compound & space group & method & remark & enthalpy of formation [eV per atom] \\
\hline
Mg4Ta2O9 & P3 & DFT (LDA) & doubtful: it includes the strain energy of another functional's geometry & -2.95 \\
MoInOF₂ & P4/mmm & MS0 & doubtful: it includes the strain energy of another functional's geometry & -1.48 \\
NaOsOBr₄ & C2/m & rev-vdW-DF2 & - & -0.96 \\
TiRhCoTl & I4̄m2 & DFT-r2SCAN & doubtful: it includes the strain energy of another functional's geometry & -0.23 \\
C₇H₅NO₅ & P1̄ & r2SCAN+D4 & - & -0.45 \\
Mo₄Ag & I4/m & DFT-HSE06 & - & 0.45 \\
LuMnRh₂ & Pmmm & DFT-PBEsol & - & -0.46 \\
C₁₈H₁₀Se₂ & P2₁/c & rVV10 & - & -0.02 \\
Al₆N₅As & R3 & PET-OMAD-S (machine-learned potential) & - & -1.10 \\
NbW₆ & C2/m & MACE-MPA-0 (machine-learned potential) & - & -0.04 \\
Cs₂AgSnBr₅Cl & I4mm & DFT (LDA) & - & -1.51 \\
KMg₃CdP₃ & Pmm2 & DFT-PBEsol & - & -0.51 \\
C2N2Se & Cmce & MACE-MPA-0+D3(BJ) (machine-learned potential) & - & 0.60 \\
C₁₄H₁₈Br₂I₂N₂ & P1̄ & DFT-PBEsol & - & -0.15 \\
SnMnCrO₆ & P312 & DFT-PBEsol & - & -1.80 \\
Ce₂AgAuGe₂ & P3m1 & DFT-PBEsol & - & -0.60 \\